[HSE] CaZrH6 in Fm-3m, No. 225: mean electron mass = 1.16 electron masses
[GGA-PBEsol] Na2LiP in P63/mmc, No. 194: mean electron mass = 0.14 electron masses
[r²SCAN] GeGa2O4 in Ama2, No. 40: mean electron mass = 1.04 electron masses
[GGA-PBEsol] rubidium tetrachloropalladate(II) (Rb2PdCl4) in P4/mmm, No. 123, at the lattice parameters of K2PdCl4: mean electron mass = 0.98 electron masses
[GGA-PBEsol] RbNaZnSe2 in I-4m2, No. 119: mean electron mass = 0.17 electron masses
[GGA-PBEsol] ordered Zn0.5Hg0.5PbS2 in P-42m, No. 111: mean electron mass = 0.29 electron masses
[r²SCAN] Ca4PTe2Cl in I4/mmm, No. 139 (remark: doubtful): mean electron mass = 0.38 electron masses
[r²SCAN] InBN2 in P-4m2, No. 115: mean electron mass = 0.18 electron masses
[r2SCAN+rVV10] calcium ferrate(VI) (CaFeO4) in I41/a, No. 88: mean electron mass = 2.52 electron masses
[GGA-PBEsol] yttrium orthotantalate (YTaO4) in I41/amd, No. 141: mean electron mass = 0.60 electron masses
[r2SCAN+D3(BJ)] TiZr2S6 in C2/m (remark: doubtful): mean electron mass = 0.78 electron masses
[mBJ] GaAl2BN4 in I-42m: mean electron mass = 0.44 electron masses
[r²SCAN] LiHfRhGe in F-43m, No. 216: mean electron mass = 0.59 electron masses
[r2SCAN+rVV10] CdAl4Sb4S in R3m: mean electron mass = 0.17 electron masses
[TASK] ordered In0.5Sc0.5BN2 in I-42m, No. 121: mean electron mass = 0.60 electron masses
[GGA-PBEsol] Cu2InGaO4 in P-6m2: mean electron mass = 0.51 electron masses
[GGA-PBEsol] calcium metaphosphate (CaP2O6) in C2/m, No. 12: mean electron mass = 0.51 electron masses
[r²SCAN] MgVO3 in Cmcm, No. 63: mean electron mass = 2.34 electron masses
[HISS] ordered Hg0.2Zn0.8Se0.6Te0.4 in R3m, No. 160: mean electron mass = 0.11 electron masses
[SCAN] Ag2ScAlO4 in P-3m1, 1 + 1 superlattice: mean electron mass = 0.51 electron masses
[r²SCAN] KAgB2O4 in Cm: mean electron mass = 0.76 electron masses
[GGA-PBEsol] MgAs2O6 in P-31m: mean electron mass = 0.35 electron masses
[PBEsol+D3(BJ)] Li3BrICl in Cc, No. 9: mean electron mass = 0.40 electron masses
[vdW-DF3-opt1] CsCaLaI6 in P312, No. 149 (remark: doubtful: it relaxed to a cell whose proportions differ from the given one's by over 8%): mean electron mass = 3.19 electron masses